Computed values

Task: estimate the optB88-vdW//rev-vdW-DF2 result for CH3NC(CH3)NCH2 adsorbed on the Al/Sc-terminated Al3Sc(111) surface (remark: the same calculation in rev-vdW-DF2 missed its lab check).
Answer: adsorption energy E_ads (negative = bound) -3.13 eV and ΔEf (vs. CH4(g), NH3(g), H2(g)) 2.90 eV

Q: What does RPBE-D3//r²SCAN+rVV10 give for SiMe3Cl adsorbed on α-cristobalite SiO2(101) with 4.9 Si-CH3 per nm² (undissociated, 0.61 molecules/nm²) (remark: not checked against measurements)?
A: The adsorption energy (negative if bound) is -0.39 eV.

Q: What does rev-vdW-DF2 give for POF3 on Ir(111) (remark: this method missed its lab check)?
A: The adsorption energy E_ads (negative = bound) is -0.42 eV and the ΔEf [H2O(g)/PH3(g)/HF(g)/H2(g) reference] is -2.17 eV.

Q: What does r²SCAN+rVV10 give for MoO2Cl2 adsorbed on hydroxylated monoclinic ZrO2(-111), with 4.5 bridging OH per nm² (coverage 0.75 per nm², intact) (remark: not checked against measurements; a bond of the surface opens)?
A: The adsorption energy (negative if bound) is -2.67 eV.